Simulation summary

| compound | case | theory | remark | result |
|---|---|---|---|---|
| Fd-3m diamond doped to a level of 5.5×10²¹/cm³ by replacing 3.12% of its C with B | periodic array of neutral dopants, at the undoped r2SCAN lattice, no spin-orbit coupling | LAK on r²SCAN geometries | the same calculation in HSE06 missed its lab check | calculated dopant-induced band-gap change ΔE_g between host-derived band edges -0.150 eV |
| rock-salt PbSe | bismuth substituting for lead | r²SCAN+rVV10 | - | Bader charge of the Bi atom in charge state +1 1.17 e |
| the reaction Si2Cl6* → 2 SiCl3* on Si-terminated NbSi2(10-12) precovered with 5.2 Br per nm² | 1.53 nm² cell | harmonic transition-state theory on rev-vdW-DF2 | this method missed its lab check on clean surfaces' barriers; the barrier may be too low, as DFT didn't follow the whole path; may be too fast, as any rise to the separated fragments isn't counted | common logarithm of the reaction probability per surface collision from the gas phase at 300 °C, layer blocking not included -13.2 |
| bare Cu(110) surface | ordered monolayer of the carboxylic acid C11H5F17O2 (R-COOH → RCOO* + ½ H2, R = 1H,1H,2H,2H-perfluorodecyl) | optB88-vdW on rev-vdW-DF2 geometries | this kind of calculation missed its lab check | grafting density giving the lowest per-molecule energy (of 2.79, 3.19 and 3.72) 2.79 molecules/nm² |
| bare Mo(110) | band of the wag of NH2 bonded to Mo and N (one mode per cell) at the reacting site after the step N2H4 → NHNH2* + H* (N2H4 dissociates at a bond to H), 1.1 nm² cell | r²SCAN+rVV10 | such values missed their lab check in r2SCAN+rVV10; the product may have lower forms | harmonic frequency ω 1078 1/cm; harmonic wavenumber with deuterium substituted for hydrogen 791 1/cm |
| amorphous Ga-Zn oxide (Ga:Zn = 2:1) | O atom (neighbours Zn at 1.81 Å (which has 4 O), Zn at 1.84 Å (4 O), Zn at 1.91 Å (5 O)), defect-free, quenched sample 2, 1 eV broadening, energy scale calibrated to ZnO's measured peak | LAK with a full core hole on r²SCAN geometries | such values missed their lab check; a learned potential made the glass | E_onset (O K-edge, σ = 0.25 Mb) 531.26 eV; absorption-weighted mean photon energy ⟨E⟩ at the O K edge from 528 to 548 eV 539.06 eV; position of the 1st of 4 absorption peaks at the O K edge 535.0 eV; energy position of oxygen K-edge XANES peak 2 of 4 537.7 eV; O K-edge XAS peak energy E_peak (3rd of 4) 539.5 eV; 4th peak energy in O K-XANES (of 4 peaks) 545.5 eV |
| a single Hf adatom on Nb(110) | - | GGA-PBEsol | the same calculation in r2SCAN+rVV10 missed its lab check on metal adatoms | energy of adsorption from the free atom (negative for stable adsorption) -6.028 eV |
| amorphous HfO2 sandwiched between Ti3AlC(001) electrodes | O atom (bonded to 4 Hf at 2.03 to 2.46 Å; 3.2 Å from the defect's centre; 4.5 Å into the amorphous HfO2 from the electrode's outer plane) at Cl on O's site (1.9 Å into the amorphous HfO2 from the electrode's outer plane) in a stack | r²SCAN ΔSCF | atoms' shifts narrowly missed their lab check; one small model of the interface; the stack's own moments are left out | O 1s core-level shift (CLS) referenced to the same atom in the defect-free cell 0.20 eV |
| atomic Cl adsorbed on Si-terminated CoSi2(111) precovered with 3.4 (EtCp) per nm² | 1.49 nm² cell | RPBE//rev-vdW-DF2 | the same calculation in rev-vdW-DF2 missed its lab check on clean surfaces; the layer rearranges into a lower form than its reference; the clean surface's cell may differ in width | weakening of adsorption relative to the clean surface (positive if weaker) 0.70 eV |
| amorphous In-Ga-Zn-O (In:Ga:Zn = 1:3:2) | O atom (bonded to 2 Ga and 1 Zn at 1.84 to 1.90 Å), defect-free, quenched sample 8 | r²SCAN | such values missed their lab check; a learned potential made the glass | ¹⁷O quadrupole coupling C_Q (eQV_zz/h) 5.77 MHz; asymmetry parameter η of the electric field gradient tensor 0.28 |
| a-InZnO (In:Zn = 1:3) | Zn atom (bonded to 4 O at 1.94 to 2.10 Å) (the higher in coupling of 2 such), defect-free, quenched sample 5 | r²SCAN | such values missed their lab check; a learned potential made the glass | C_Q(⁶⁷Zn) -19.7 MHz; asymmetry parameter η of the electric field gradient tensor 0.63 |
| Ag_i in amorphous Al2O3 | charge +2, Fermi level at mid-gap, mean over cells' lowest sites | PBEsol on r²SCAN geometries | not checked against measurements; a learned potential made the glass; the glass settled further in some cells | formation energy in the Ag-rich limit (bulk Ag reference) 3.46 eV; E_sol (ref. free Ag atom) 0.37 eV |